ordered Ca0.8Sr0.2O [I4/m] / r2SCAN / heat of formation: -3.15 eV/atom
KCsSe6At2 [R3] / PET-MAD-S 1.6 (machine-learned potential) / heat of formation: -0.44 eV/atom
TaHfCN [Pmma] / HSE06 (remark: doubtful: it includes the strain energy of another functional's geometry) / heat of formation: -1.04 eV/atom
IrLiSSe [R3m] / HSE06 / heat of formation: -0.70 eV/atom
In3P2Bi [I-4m2] / r2SCAN / heat of formation: -0.20 eV/atom
ZrNbV2Ge2 [P4mm] / PBEsol / heat of formation: -0.62 eV/atom
CuRhTi4 [P4/mmm] / LAK (remark: doubtful: it includes the strain energy of another functional's geometry) / heat of formation: -0.34 eV/atom
Cd3MgSeTe3 [Cm] / AM05 / heat of formation: -0.54 eV/atom
Si2GeP4 [Imma] / r2SCAN+rVV10 / heat of formation: 0.10 eV/atom
MnSc2S2Se2 [P1] / PET-OMat-S (machine-learned potential) / heat of formation: -1.24 eV/atom
AlIn4Ir4B [C2/m] / PBEsol / heat of formation: -0.31 eV/atom
VNi2Al3 [P4/mmm] / r2SCAN+rVV10 (remark: doubtful: it includes the strain energy of another functional's geometry) / heat of formation: -0.55 eV/atom
BaAlBSnO6 [R3] / vdW-DF2 / heat of formation: -2.65 eV/atom
YNaO2 [C2/m] / SCAN+rVV10 / heat of formation: -3.17 eV/atom
ZrTi2Ru3 [P4/mmm] / revTPSS (remark: doubtful: it includes the strain energy of another functional's geometry) / heat of formation: -0.70 eV/atom
VHf3N4 [Pmm2] / PET-OMAD-S (machine-learned potential) / heat of formation: -1.68 eV/atom
Al4Cr5Si [P4/mmm] / PBEsol / heat of formation: -0.01 eV/atom
CdHg2In3Sb3O3 [Cm] / HSE06 / heat of formation: -0.39 eV/atom
TiMnIr8 [P4/m] / PBEsol / heat of formation: -0.29 eV/atom
Cu4AgTi [F-43m] / r2SCAN / heat of formation: -0.04 eV/atom
chalcopyrite AGSe / optB88-vdW (remark: doubtful: it includes the strain energy of another functional's geometry) / heat of formation: -0.42 eV/atom [experimental value: formation enthalpy = -239.4 kJ/mol (298 K, EMF)]
Ti5Rh4Ru [P4/mmm] / r2SCAN / heat of formation: -0.79 eV/atom
BaSnS3 [R-3c] / MS1 / heat of formation: -1.11 eV/atom
InSn2Au3 [P-6m2] / PET-OMat-S (machine-learned potential) / heat of formation: 0.01 eV/atom
Pb3Sn2S2Te3 [Cm] / HSE06 (remark: doubtful: it includes the strain energy of another functional's geometry) / heat of formation: -0.39 eV/atom
CaGeF6 [R-3m] / vdW-DF2 / heat of formation: -3.13 eV/atom
MnCu2I4 [I-42m] / HSE06 / heat of formation: -0.68 eV/atom
Sb3GaN4 [P3m1] / WC (remark: doubtful: it includes the strain energy of another functional's geometry) / heat of formation: 0.41 eV/atom
InZn2AgSr [Imm2] / HSE06 / heat of formation: -0.24 eV/atom
ScLaAsTe [R3m] / r2SCAN / heat of formation: -1.66 eV/atom
MgCdSSe [P63mc] / PET-OMat-S (machine-learned potential) / heat of formation: -0.98 eV/atom
AuCdSr2 [Amm2] / PET-OMat-S (machine-learned potential) / heat of formation: -0.54 eV/atom